Computed values

[r2SCAN meta-GGA] Cu2GaAlO4 (11-20) surface (P-3m1), Cu2GaAlO4 termination above Cu2GaAlO4: surface energy γ = 1.30 J/m²
[r2SCAN meta-GGA] SrTi2O5 (010) surface (Cmcm), 2 O termination above Sr: surface energy γ = 0.68 J/m²
[r2SCAN meta-GGA] cubic perovskite EuPdH3 (100) surface, a half-occupied layer of PdH2 termination above EuH: surface energy γ = 1.03 J/m²
[r2SCAN meta-GGA] CrB-type MnB (111) surface, B termination above Mn: surface energy γ = 2.39 J/m²